Computed values

crystal, space group, system, measured, method, result
hexagonal close-packed Al, -, -, "Al (phase not stated): density = 2.7 g/cm³ (293 K, cubic)", GGA-PBEsol, cell parameter a 2.840 Å; lattice parameter c 4.671 Å; mass per unit volume 2.746 g cm⁻³; avg. NN distance r_NN 2.840 Å; minimum interatomic distance 2.840 Å
wurtzite ZnSe, -, -, "a = 3.98, c = 6.53 Å (wurtzite), density = 5.266 g/cm³ (wurtzite)", GGA-PBE, cell parameter a 4.043 Å; lattice parameter c 6.640 Å; mass per unit volume 5.099 g cm⁻³; avg. NN distance r_NN 2.479 Å; minimum interatomic distance 2.479 Å
ordered GaAs0.75P0.25, No. 215, -, -, GGA-PBE, cell parameter a 5.687 Å
ordered In0.75Ga0.25N, No. 156, -, -, GGA-PBE, cell parameter a 3.493 Å; lattice parameter c 11.37 Å
WTeS, No. 12, -, -, PBE+D3(BJ), "cell parameter a 26.99 Å; b-axis lattice constant 3.322 Å; lattice parameter c 5.674 Å; ∠(a, c) of the conventional cell 96.60 degrees"
CuPt-type GaAs0.5Sb0.5, -, "substitutional Al impurity at the Ga site (next to 3 As and 1 Sb), 1 out of 14", -, r²SCAN, cell parameter a 4.177 Å; lattice parameter c 20.49 Å; average bond length at the dopant site (4 nearest neighbors) 2.560 Å; ΔV_atom/V_atom -0.122 %
TiTa3C3, No. 160, "substitutional Nb impurity at the Ta site (site 1 of 3), 1 out of 12", -, DFT-LDA, cell parameter a 3.073 Å; lattice parameter c 29.79 Å; average bond length at the dopant site (6 nearest neighbors) 2.224 Å; ΔV_atom/V_atom 0.074 %
NbMoS4, No. 51, "substitutional Ta impurity at the Nb site, 1 out of 4", -, PBE+D3(BJ), cell parameter a 11.88 Å; b-axis lattice constant 3.231 Å; lattice parameter c 5.603 Å; average bond length at the dopant site (6 nearest neighbors) 2.444 Å; ΔV_atom/V_atom 0.230 %
AuCuSn2, Pnnm, -, -, GGA-PBE, cell parameter a 5.330 Å; b-axis lattice constant 7.408 Å; lattice parameter c 4.390 Å; mass per unit volume 9.541 g cm⁻³; avg. NN distance r_NN 2.721 Å; minimum interatomic distance 2.665 Å
ordered Hf0.5Zr0.5O2, No. 11, "substitutional F impurity at the O site (site 3 of 4), with 12.5% fluorine", -, GGA-PBEsol, cell parameter a 5.109 Å; b-axis lattice constant 3.626 Å; lattice parameter c 7.140 Å; average bond length at the dopant site (2 nearest neighbors) 2.223 Å; ΔV_atom/V_atom 0.454 %
Mg4P2Se, No. 123, "substitutional Te impurity at the Se site, 1 out of 4", -, DFT-LDA, cell parameter a 5.308 Å; lattice parameter c 5.234 Å; average bond length at the dopant site (6 nearest neighbors) 2.741 Å; ΔV_atom/V_atom 2.349 %
4H-SnS2, -, "substitutional Cl impurity at the S site (site 2 of 2), with 6.25% chlorine", -, PBE+D3(BJ), cell parameter a 3.686 Å; lattice parameter c 11.63 Å; average bond length at the dopant site (3 nearest neighbors) 2.753 Å; ΔV_atom/V_atom 0.996 %
CdZn5Se3Te3, P3m1, "Bi substituting for Se (site 1 of 3), 1 in 9", -, GGA-PBEsol, cell parameter a 4.174 Å; lattice parameter c 20.95 Å; average bond length at the dopant site (4 nearest neighbors) 2.639 Å; ΔV_atom/V_atom 1.263 %
InGa2AsSb2, P3m1, "Sn substituting for Sb (next to 1 Ga and 3 In), 1 in 8", -, r²SCAN, cell parameter a 4.302 Å; lattice parameter c 10.78 Å; average bond length at the dopant site (4 nearest neighbors) 2.718 Å; ΔV_atom/V_atom -0.280 %
BaSrTi2O6, No. 38, "substitutional Zr impurity at the Ti site, 1 out of 6", -, r²SCAN, cell parameter a 7.972 Å; b-axis lattice constant 5.663 Å; lattice parameter c 5.673 Å; average bond length at the dopant site (6 nearest neighbors) 2.077 Å; ΔV_atom/V_atom 2.792 %
Y3Sc4GaN8, No. 47, -, -, GGA-PBEsol, cell parameter a 3.264 Å; b-axis lattice constant 6.493 Å; lattice parameter c 9.225 Å